amorphous InGaZnO₄, O atom (bonded to 2 In and 1 Ga; 3.34 Å from the defect) at an O vacancy holding one H (charge -1; as H on metal; the missing O was bonded to 3 In and 1 Ga; nearest metals Ga at 1.5 Å, Zn at 1.9 Å, Ga at 2.2 Å, Zn at 3.2 Å and Ga at 3.3 Å)
functional: HSE06 on r²SCAN geometries
remark: such values missed their lab check; a learned potential made the glass; metals trap two of the electrons, and in HSE06 such forms are almost never as stable as charge +1
nuclear quadrupole coupling constant C_Q of ¹⁷O: 5.62 MHz